Computed values

crystal & case & method & remark & result \\
\hline
GaN(10-10), with one NH2 on each top Ga and one H on each top N & N atom (in C6H18HfN3; bonded to 2 C and Hf; one of 3 alike) of the adsorbed product of the step N-H* + Hf(NMe2)4 → N-Hf(NMe2)3* + HNMe2, coverage 1.01 per nm² & HSE06 ΔSCF on r2SCAN+rVV10 geometries & not checked against measurements; the product may have lower forms & shift of the nitrogen 1s binding energy from that of nitrogen bonded to 2 C and one Hf in tetrakis(dimethylamino)hafnium vapour -1.51 eV \\
hydroxyl-terminated beta-Ga$_2$O$_3$ (010) surface carrying 5.8 OH/nm² at terminal sites and 5.8 OH/nm² at bridging sites & N atom (in C4H12N2Sn; bonded to 2 C and Sn; one of 2 alike) of the adsorbed product of the step O-H* + O-Sn(NMe2)3* → (O)2Sn(NMe2)2* + HNMe2 (earlier: Sn(NMe2)4 binds at O-H and loses NMe2 as HNMe2), surface coverage 0.73 nm⁻² & HSE06 ΔSCF on r2SCAN+rVV10 geometries & not checked against measurements; the product may have lower forms & N 1s CLS w.r.t. N coordinated to 2 C and 1 Sn in a free Sn(NMe2)4 molecule -1.01 eV \\